Simulation summary

According to DFT (r2SCAN), Ir2CaO6 (space group P-31m) has a ρ_calc of 7.46 g/cm3, a decomposition energy (negative if stable) of 15 meV atom⁻¹ and a cohesion energy of 5.11 eV/atom. At the DFT (r2SCAN) level, ThYN2 (space group P4/mmm) shows a cell volume per atom of 16.1 Å3/atom. At the DFT (r2SCAN) level, Ag2S2O7 (space group P-1) shows a ρ_calc of 4.57 g/cm3, a decomposition energy (negative if stable) of -48 meV atom⁻¹ and a cohesion energy of 3.92 eV/atom. At the DFT (r2SCAN) level, MgGeTeO6 (space group P42nm) shows an E_form of -1.79 eV/atom. At the DFT (r2SCAN) level, Sc7SiS5 (space group Cmcm) shows a K_0 of 100 GPa. According to hybrid DFT (HSE06), VTi2O4 (space group C2/m) has a largest local moment of 2.13 Bohr magnetons, a J_s of 0.00 T and an energy of the lowest non-ferromagnetic order relative to the ferromagnetic state of -44 meV per magnetic atom. At the DFT (r2SCAN) level, Sc2Y2Ge2O (space group I4/mmm) shows a G of 64.3 GPa and a Young's modulus E of 159 GPa. At the DFT (r2SCAN) level, the (211) surface of Zr4PtGa (space group P4/mcc) (remark: on (211), O next to Zr, H to Pt and Zr) shows a r2SCAN energy of H2O fragments coadsorbed on neighboring sites of -3.29 eV. According to DFT (r2SCAN), SnHf2P (space group P63/mmc) has a net spin moment of 0.00 Bohr magnetons per atom. According to DFT (r2SCAN), the neutral Mo vacancy in AlMo2Ge3 (space group P1) has a net moment change per monovacancy (ΔM_vac) of 0.00 Bohr magnetons. At the r2SCAN+rVV10 level, the (10-11) face of beta-Ta2N shows a surface energy per unit area of 3.28 J/m2. At the DFT (r2SCAN) level, Fe4LuGe2 (space group Pnnm) (NM calculation) shows a ρ_calc of 9.68 g/cm3, a cohesion energy of 4.31 eV/atom and a density of states at the Fermi level of 1.578 per eV per atom. According to r2SCAN+D4, the (0001) face of rhombohedral Bi2Se3 (space group R-3m) has an IP of 5.91 eV. According to the RPA on the rivals' mixture (on r2SCAN's orbitals), Sb2Se2S (space group R-3m) has an energy above the mixture of competing phases (RPA) of 36 meV atom⁻¹. According to r2SCAN+D4, GeAsSe (space group Pnna) has a net spin moment of 0.00 Bohr magnetons per atom. According to r2SCAN+rVV10, the neutral Cd vacancy in ordered CdTe0.5Se0.25S0.25 (space group I-4) has a net moment change per monovacancy (ΔM_vac) of 0.00 Bohr magnetons. At the hybrid DFT (HSE06) level, Ni16Ti7SnO32 (space group P-43m) (remark: the magnetic order is undecided) shows a largest local moment of 1.71 Bohr magnetons and a J_s of 0.32 T. At the r2SCAN, against HSE06's band edges level, Ba-site Rb in BaTi4P6O24 (space group R-3) shows a defect acceptor level above the valence band edge of 1.02 eV, a depth of the defect's deepest level from the nearer band edge of 1.02 eV, a defect emission peak energy of 2.37 eV and a defect capture barrier E_b (classical) of 1.12 eV. According to DFT (r2SCAN), CeNi (space group Cmcm) has a ρ_calc of 8.05 g/cm3, a cohesion energy of 4.58 eV/atom and a density of states at the Fermi level of 1.927 per eV per atom. At the DFT (r2SCAN) level, the (10-17) surface of Fe5Ge2 (space group R-3m) (slab: large) shows an oxygen adsorption energy calculated with the r²SCAN functional of -1.085 eV. According to r2SCAN+rVV10, the (210) face of half-Heusler BiNiYb has a surface energy per unit area of 1.30 J/m2. At the DFT (r2SCAN) level, Sc4BS3 (space group Cmmm) shows a ρ_calc of 3.47 g/cm3, a decomposition energy (negative if stable) of 21 meV atom⁻¹, a cohesion energy of 5.68 eV/atom and a density of states at the Fermi level of 0.23 per eV per atom. According to band alignment in G0W0 (on r2SCAN's bands), the (110) face of CdLi2Cl4 (space group Imma) has a G₀W₀ ionization energy (IE) of the lowest-energy facet of 9.45 eV and an EA (G0W0) of 2.90 eV. According to r2SCAN, against HSE06's band edges, the Mn interstitial in ordered Cd0.75Zn0.25Te (space group I-42m) has a depth of the defect's deepest level from the nearer band edge of 0.07 eV.